| crystal | space group | case | theory | heat of solution of Mn [eV] | heat of solution of Mn at saturation [eV] | change of volume by one atom of Mn [Å³] |
|---|---|---|---|---|---|---|
| Al₂Ti₅C₃ MAX phase | - | Mn at infinite dilution | DFT (r2SCAN) | 0.58 | 0.76 | 0.8 |
| Mo₂Ta₂C₃ | C2/m | Mn at infinite dilution | DFT (r2SCAN) | 0.30 | 0.33 | -0.8 |
| Co₆GeB₂ | Immm | Mn at infinite dilution | DFT (r2SCAN) | -0.45 | 0.43 | 0.3 |
| AlRh₅Ti₂ | Pbam | Mn at infinite dilution | DFT (r2SCAN) | -0.40 | 0.30 | 1.1 |
| Hf6Al2N | Fm-3m | dilute Mn solute | DFT-PBEsol | 0.52 | 0.87 | -1.9 |
| Ru5Si3 | Pbam | dilute Mn solute | DFT (r2SCAN) | -0.50 | 0.53 | 0.1 |
| Hf₄ScN₅ | R3̄m | Mn at infinite dilution | DFT (r2SCAN) | -0.11 | -0.11 | -1.2 |